Simulation summary

[hybrid DFT (HSE06)] MgCdZn4O6 [P3], -1.5% biaxial strain in the (0001) plane: average volume per atom = 12 Å³/atom
[HSE06+BSE] tetragonal lithium aluminum oxide (LiAlO2) [I-42d, No. 122], I-4 site ordering (remark: doubtful: the result may have an error that comes from the set-up or the analysis): binding energy E_b of the lowest-energy direct exciton = 0.859 eV
[DFT (PBEsol)] hexagonal BaRh2Sn intermetallic [P6_3/mmc, No. 194], biaxially strained by -3% in the (10-10) plane, cell otherwise fixed (remark: doubtful): N(E) within ~0.2 eV of E_F = 0.463 states/eV per atom
[MACE-MPA-0 (machine-learned potential)] monoclinic cesium indium arsenide (CsInAs) [C2/m, No. 12]: average volume per atom = 37 Å³/atom
[DFT (r2SCAN)] tetragonal scandium silver oxide (ScAg2O4) [I4_1/a, No. 88], -0.75% strain applied along the [001] axis: average volume per atom = 12 Å³/atom
[CAM-B3LYP] monoclinic Zr2Hf2S7Se [Cm, No. 8]: calculated minimum direct band gap = 3.747 eV
[PET-OMat-S (machine-learned potential)] cubic Ag4TeO4S [P2_13, No. 198]: average volume per atom = 18 Å³/atom
[PBEsol+SOC] hexagonal URe2 intermetallic [P6_3/mmc, No. 194], +3% strain applied along the [0001] axis: N(E) within ~0.4 eV of E_F = 1.812 states/eV per atom
[hybrid DFT (HSE06)] rhombohedral Al5NPAs3 [R3m, No. 160], at 3 GPa: calculated band-gap energy = 0.7 eV
[MACE-MPA-0 (machine-learned potential)] Hf3RhFe2Al3 [P-62m]: isotropic shear modulus μ (Hill approximation) = 54.08 GPa, polycrystalline Young's modulus (Hill) = 142.4 GPa, C11 = 197.6 GPa, C12 = 86.26 GPa, C13 = 114.5 GPa, C33 = 146.4 GPa
[hybrid DFT (HSE06)] YbRh3B2 [P6/mmm] (remark: 4f levels left out): calculated band-gap energy = 0.0 eV
[DFT (r2SCAN)] triclinic strontium copper bismuth fluoride (SrCu2BiF8) [P-1, No. 2]: average volume per atom = 14 Å³/atom